r2SCAN+U gives inverse spinel cobalt gallate (#74) an O 2p electron count per atom (filled states) of 5.0 and a mean energy of the filled oxygen 2p states measured from the valence band edge of -3.80 eV. r2SCAN gives Mn₄Co₁₁Ge₅ (#166) a crystallographic density D_x of 8.87 g/cm^3. r2SCAN+rVV10 gives lanthanum bromide (#63) an electron effective mass m* of 1.70 mₑ. r2SCAN predicts that Ba₂PbB₆O₁₂ (#167) has a hole eff. mass (ab plane) of 2.5 mₑ and a hole eff. mass (c direction) of 11 mₑ.